{"formula": "AlHCl adsorbed on Al/Cu-terminated θ-CuAl2 (101) slab", "xc": "RPBE//rev-vdW-DF2", "remark": "the same calculation in rev-vdW-DF2 missed its lab check", "ΔE_form with Al(s) and HCl(g) as reference states [eV]": -1.26}
{"formula": "interstitial H near the interfaces of ZrO2 over SiO2 on Si(001)", "case": "0.7 Å into the amorphous SiO2 from interface 2, the first interface of SiO2 with ZrO2, bonded to 1 O at charge +1, bonded to 1 Zr at charge -1, Fermi level at the VBM of Si, against H2 molecules", "xc": "r2SCAN meta-GGA", "remark": "one site in one model; not checked against measurements", "ΔE_f, charge state +1 [eV]": -0.16}
{"formula": "V_N near the interfaces of SiO2 on polar-terminated Al0.25Ga0.75N", "case": "3.9 Å into the Al0.25Ga0.75N from interface 1, the metal face, (0001), of Al0.25Ga0.75N against SiO2, at a site bonded to 2 Al + 2 Ga, Fermi level at the VBM of Al0.25Ga0.75N, against N2 molecules", "xc": "r2SCAN meta-GGA", "remark": "one site in one model; includes a wider rearrangement of the stack; not checked against measurements", "ΔE_f, charge state +2 [eV]": 2.31, "ΔE_f, charge state +1 [eV]": 2.38, "ΔE_f, charge state 0 [eV]": 4.97}
{"formula": "HCO adsorbed on Ru(0001) already carrying 5.9 Cl adatoms per square nanometre", "case": "simulation cell of 1.02 nm² in the surface plane", "xc": "RPBE//rev-vdW-DF2", "remark": "the same calculation in rev-vdW-DF2 missed its lab check on clean surfaces", "formation energy E_f with respect to gaseous CH4, H2O and H2 [eV]": 2.15}